Simulation summary

Calculations on Hf3GeSi2N8 [Pm, #6] with GGA-PBEsol yield a ρ_calc of 6.726 g/cm3, an average nearest-neighbor distance ⟨dNN⟩ of 1.848 Å, a lattice constant a of 8.253 Å, a unit cell dimension b of 3.174 Å, a cell parameter along the c axis of 8.349 Å and an angle β between the conventional lattice vectors a and c of 118.8 °. With GGA-PBE, we obtain for TaNbBi2 [Pc, #7] a ρ_calc of 12.39 g/cm3, an average nearest-neighbor distance ⟨dNN⟩ of 2.880 Å, a lattice constant a of 5.434 Å, a unit cell dimension b of 5.435 Å, a cell parameter along the c axis of 6.843 Å and an angle β between the conventional lattice vectors a and c of 113.4 °.